{"compound": "amorphous Si3N4 with 4.3×10¹⁴ cm⁻² NH2 and 4.3×10¹⁴ cm⁻² NH", "system": "reaction [C2F3O2]* + MoCl5 → Cl* + [C2F3O2]MoCl4 at a full inhibitor layer of CF3COOH (bound by CF3COOH + NH2* → C2O2F3* + NH3; 3.4 per nm²), less one molecule per cell,, 1.16 nm² cell", "method": "r²SCAN+rVV10", "remark": "one patch of a glass that a learned potential made; the slab has a lower form", "d(Mo–O) of the reacting pair at the TS [Å]": 2.44, "d(Cl–Si) of the reacting pair at the TS [Å]": 2.43, "d(Mo–Cl) of the reacting pair at the TS [Å]": 2.36, "d(O–Si) of the reacting pair at the TS [Å]": 2.26}
{"compound": "bare W(110)", "system": "reaction MoO2Cl2 → MoOCl2* + O* at a full inhibitor layer of pyridine (bound by pyridine → C5H4N* + ½ H2; 4.7 per nm²), less one molecule per cell,, 1.48 nm² cell", "method": "r²SCAN+rVV10", "remark": "the inhibitors move aside, over an unknown barrier", "d(Mo–O) of the reacting pair at the TS [Å]": 2.54, "d(Mo–W) of the reacting pair at the TS [Å]": 2.65, "d(O–W) of the reacting pair at the TS [Å]": 3.05}